First-principles data

Task: estimate the r2SCAN meta-GGA result for tetragonal Ga3 La1 Sc2 (P4/mmm, tetragonal).
Answer: ⟨q_Bader⟩(La) 1.11 e, ⟨q_Bader⟩(Sc) 1.40 e and ⟨q_Bader⟩(Ga) -1.30 e